DFT results

## monoclinic Ge4SSe7 (C2, #5)
r2SCAN results
smallest first-neighbour distance of sulfur: 2.244 Å
first-shell S bond distance (max.): 2.244 Å

## LiAg2 (P-62m)
PBE results
formation energy from the elements: -0.18 eV per atom

## monoclinic PbCd5S2Se4 (Cm, #8), -0.75% [010] uniaxial strain
r2SCAN results
strain-induced change in total energy: 0.252 meV per atom
longitudinal stress in uniaxial tension (+) or compression (−): -0.296 GPa

## orthorhombic InGa3N4 (Amm2, #38), (010) in-plane biaxial strain of -1.5%
PET-OMat-S+D3(BJ) (machine-learned potential) results
average volume per atom: 12.3 Å^3/atom